Computed values

formula; space group; case; method; computed minimum direct band gap [eV]
cubic CsPbBr3; Pm-3m; +1.5% shear strain between [001] and [110]; PBE+SOC; 0.631
MgCdTe2; P3m1; -; HSE06@PBE; 1.945